Computed values

DFT (r2SCAN) run on calcium antimonide Ca2Sb (P4/nmm), cell parameters taken from Y2Sb finished: mean NN distance = 3.169 angstrom, average first-shell bond length around the Ca site = 3.200 angstrom
HSE06+D3 run on zirconium platinum sulfide Zr2PtS6 (P-3m1), +3% [1-100] uniaxial strain, lateral dimensions fixed finished: mean NN distance = 2.498 angstrom, d_min(Pt–first shell) = 2.396 angstrom, longest Pt–neighbour distance in the first coordination sphere = 2.417 angstrom
DFT (r2SCAN) run on intermetallic HfZrZn (P63/mmc), cell parameters taken from HfZrAl finished: mean NN distance = 2.856 angstrom, ⟨d⟩ from the Zn site to its 11 NNs = 3.032 angstrom
hybrid DFT (HSE06) run on magnesium silver tin telluride MgAg2SnTe4 (I-4), +2.4% [100] uniaxial strain, lateral dimensions fixed finished: mean NN distance = 2.805 angstrom, d_min(Mg–first shell) = 2.818 angstrom, longest Mg–neighbour distance in the first coordination sphere = 2.820 angstrom
DFT (r2SCAN) run on intermetallic WPtAu (I4mm), cell parameters taken from WPtNi finished: mean NN distance = 2.631 angstrom, ⟨d⟩ from the Au site to its 12 NNs = 2.714 angstrom
DFT (r2SCAN) run on GaSnSb (P-3m1), +3% uniaxial strain along [1-100], other dimensions held finished: mean NN distance = 2.672 angstrom, d_min(Sb–first shell) = 2.744 angstrom, longest Sb–neighbour distance in the first coordination sphere = 2.840 angstrom
DFT (r2SCAN) run on potassium lithium titanium selenide K2Li2TiSe4 (C222), cell parameters taken from K2Li2TiTe4 finished: mean NN distance = 2.722 angstrom, ⟨d⟩ from the Se site to its 3 NNs = 2.598 angstrom
hybrid DFT (HSE06) run on Na2Ga2Se3Te (C2), cell parameters taken from Ag2Ga2Se3Te finished: mean NN distance = 2.496 angstrom, ⟨d⟩ from the Na site to its 4 NNs = 2.790 angstrom
DFT (r2SCAN) run on K2NiF4-type Ba2SnO4, +2% [110] uniaxial strain, lateral dimensions fixed finished: mean NN distance = 2.243 angstrom, d_min(Sn–first shell) = 2.063 angstrom, longest Sn–neighbour distance in the first coordination sphere = 2.100 angstrom
DFT (r2SCAN) run on cubic Nb3Sn, +2% [111] uniaxial strain, lateral dimensions fixed finished: mean NN distance = 2.749 angstrom, d_min(Nb–first shell) = 2.670 angstrom, longest Nb–neighbour distance in the first coordination sphere = 3.322 angstrom
DFT (r2SCAN) run on NbIr3 (Pm-3m), +2.25% biaxial strain in the (001) plane, other dimensions held finished: mean NN distance = 2.788 angstrom, d_min(Ir–first shell) = 2.788 angstrom, longest Ir–neighbour distance in the first coordination sphere = 2.819 angstrom
DFT (r2SCAN) run on lanthanum aluminum germanide La2Al3Ge (P-6m2), cell parameters taken from Sr2Al3Ge finished: mean NN distance = 2.855 angstrom, ⟨d⟩ from the La site to its 12 NNs = 3.504 angstrom